formula  space group  system  theory  remark  surface energy [J/m²]
ZnAl10O16(11-20) surface  R3m  -  r²SCAN+rVV10  -  2.11
6H-BaFeO3  P63/mmc  (20-21) surface  r2SCAN meta-GGA  -  1.07
AcHf2N3(105) surface  Immm  -  r2SCAN meta-GGA  -  1.41
Bi2Sb2S3(10-11) surface  R-3m  -  r²SCAN+rVV10  perhaps lowered by a distortion  0.47